DFT results

CoNiPt2 (Pmmm), 4 + 4 superlattice
functional: EAM (force field)
volume: 12.7 Å³/atom

Co4Si (I4/m)
functional: PET-OMat-S (machine-learned potential)
elastic constant C44: 123.5 GPa
highest zone-centre vibration of the computed cell: 304.7 cm⁻¹
Poisson's ratio (Hill average): 0.297
longitudinal speed of sound in a polycrystal: 6.025 km/s
transverse speed of sound in a polycrystal: 3.238 km/s
elastic Debye temperature: 489.1 K

tetragonal rutile tin dioxide
functional: LAK
remark: doubtful: it includes the strain energy of another functional's geometry
formation energy: -2.00 eV/atom
experiment: formation enthalpy -580.7 kJ/mol (tetragonal, 298 K)

Sr2CuBi (Fm-3m)
functional: DFT-r2SCAN
remark: doubtful: the gap is so narrow that the bands may be inverted
hole mass (harmonic mean over directions): 0.099 m_e

Sr2AlInBi4 (P4/mmm), 1 + 1 superlattice
functional: DFT-r2SCAN
formation energy: -0.39 eV/atom

VCrN (P31m), 1 + 1 superlattice
functional: PET-OMat-S (machine-learned potential)
shear modulus (Hill average): 126.3 GPa
Young's modulus (Hill average): 326.4 GPa
highest zone-centre vibration of the computed cell: 675.8 cm⁻¹
Poisson's ratio (Hill average): 0.292
longitudinal speed of sound in a polycrystal: 8.163 km/s
transverse speed of sound in a polycrystal: 4.424 km/s

ordered Cd0.5Hg0.5Se (P-4m2), 3 + 3 superlattice
functional: Stillinger-Weber (force field)
bulk modulus: 53 GPa

Cs2MoI3Br3 (P-3m1), 2 + 2 superlattice
functional: DFT-r2SCAN
volume: 39.4 Å³/atom

NbMoAs2 (Pc), 2 + 2 superlattice
functional: DFT-r2SCAN
volume: 16.8 Å³/atom

InSnCu2 (P-3m1), 4 + 4 superlattice
functional: DFT-HSE06
density of states within about 0.4 eV of the Fermi level: 0.308 states/eV per atom

InCu (P6_3/mmc)
functional: DFT-r2SCAN
density of states within about 0.4 eV of the Fermi level: 0.417 states/eV per atom

PtPdCo3 (Imm2)
functional: OFR2
net magnetic moment: 1.21 μB/atom